compound, space group, case, method, DOS within ~0.4 eV of E_F [states/eV per atom]
Au1 Ga2 Mg2, No. 12, "substitutional aluminum impurity at the magnesium site (9-fold site), 1 out of 12", rev-vdW-DF2, 0.297